Compound & Case & Method & Remark & Si 2p chemical shift relative to the same atom in the absence of the defect [eV] \\
\hline
structural model 2 of SiO2 on (001)-oriented Si & Si atom (bonded to 1 H at 1.55 Å, 1 O at 1.73 Å and 3 Si at 2.40 to 2.52 Å; bonded to the added H; 2.0 Å into the Si from the interface) at interstitial H (charge -1; 2.5 Å into the Si from the interface) in a stack & r2SCAN ΔSCF on HSE06 geometries & atoms' shifts narrowly missed their lab check; one small model of the interface; the frozen core made Si's shifts 12% too large in test molecules & -0.93 \\